Compound, Case, Theory, Remark, ΔE_ads for the molecularly adsorbed state (negative = stable) [eV]
clean TiN (100) facet, "MoCl5 adsorbed on a full inhibitor layer of pentanenitrile (bound by BuCN → C5H8N* + ½ H2; 2.8 per nm²), 1.78 nm² surface unit cell", rev-vdW-DF2//r2SCAN+rVV10, not checked against measurements, -2.89
amorphous HfO2 with 6.7×10¹⁴ OH/cm², "H2O adsorbed on a full inhibitor layer of pivalic acid (bound by tBuCOOH + OH* → C5H9O2* + H2O; 3.3 per nm²), 1.19 nm² surface unit cell", HSE06-D3(BJ)//r2SCAN+rVV10, r2SCAN+rVV10 missed its lab check on layers' densities and losses; includes a rearrangement of the surface; one patch of a glass that a learned potential made, -0.85